Within PBEsol, a two-dimensional (2D) nanosheet of VSn2S6 (-1% biaxial strain in its plane) (remark: doubtful) is found to have a mean nearest-neighbour (NN) spacing of 2.429 angstrom, a vertical distance between the top and bottom atoms of 3.069 angstrom, a shortest S–X distance (X in the first shell) of 2.327 angstrom and a maximum first-shell bond length around sulfur of 2.597 angstrom.